DFT results

We ran r2SCAN on the (11-20) surface of beryllium aluminum nitride (Be3AlN3) [No. 160] and found that its surface formation energy is 2.26 J/m².
When the (301) surface of RbBaCuSnSe4 [No. 82] is calculated with r2SCAN (remark: may be polar), the surface formation energy is 0.30 J/m².
When strontium magnesium germanide (SrMg2Ge2) [No. 139] (pair: Ge Mg) is calculated with PET-MAD, in a cluster expansion on structures that the potential relaxed and DFT didn't, the antisite fraction at 1000 K from an MLIP-based cluster expansion is 0.0 % and the energy of ordering from the cluster expansion of a machine-learned force field is 305 meV atom⁻¹.
We ran PET-MAD on the (100) surface of Ba4GeO [No. 63] and found that its ΔE_ads of undissociated NH3 (relaxed and computed with an ML potential) is -0.57 eV.
When barium strontium beryllium oxide (Ba2SrBeO4) [No. 11] is calculated with G0W0@r2SCAN, the calculated G₀W₀ gap is 4.23 eV.
When Tl2SrCdF6 [Pmma] is calculated with r2SCAN+U, scaled to measurement, the photoluminescence (PL) emission energy of divalent manganese from r2SCAN with a Hubbard U correction is 2.11 eV.
When Pt4Br7F9 [No. 1] is calculated with HSE06, the calculated band-gap energy is 2.62 eV.
When the (13-2) surface of barium tungsten oxide (BaW2O6) [No. 12] is calculated with r2SCAN+U, the surface formation energy is 0.54 J/m².
When Tl2HgCdInTa3O14 [No. 12] is calculated with r2SCAN+rVV10, the calculated band-gap energy is 0.93 eV.
When cesium platinum germanide (Cs2PtGe2) [No. 63] is calculated with r2SCAN+rVV10, the magnetic moment is 0.00 Bohr magnetons per atom.
When SrSn2S3 [Imm2] is calculated with r2SCAN+rVV10, the magnetic moment is 0.00 Bohr magnetons per atom.
We ran r2SCAN on λ-tantalum pentoxide [No. 55] and found that its formation enthalpy is -3.07 eV per atom. Experimentally, Ta2O5 (phase not stated) has a formation enthalpy of -2091.6 kJ/mol (298 K).
We ran r2SCAN on titanium niobium aluminum silicide (Ti2Nb3Al2Si2) [No. 62] and found that its magnetic moment is 0.00 Bohr magnetons per atom.
When the (20-1) surface of lanthanum platinum germanide (La2PtGe) [No. 11] is calculated with r2SCAN, the vacuum work function is 2.81 eV.
We ran HSE06 on La2GeS [I41/amd] and found that its calculated band-gap energy is 0.00 eV.
We ran r2SCAN+rVV10 on the (0001) surface of lithium vanadium fluoride (Li2VF6) [No. 148] and found that its semi-local DFT ionization potential (IP) is 7.48 eV and its semilocal electron affinity χ = E_vac − EC is 6.60 eV.